{"formula": "diamond cubic silicon", "case": "B–Fe complex (B_Si–Fe_i), charge +1, spin 2, about Cs symmetry, nucleus: Si with 1 B at 2.14 Å, 3 Si at 2.37 to 2.45 Å and 1 Fe at 2.64 Å, 2.64 Å from the atom with the most spin", "xc": "r2SCAN on HSE06 geometries", "Voronoi spin population of the atom [electrons]": 0.013}